Computed values

formula & symmetry & method & volume [Å3/atom] \\
\hline
cubic In2Si & Fm-3m & vdW-DF-cx & 25.4 \\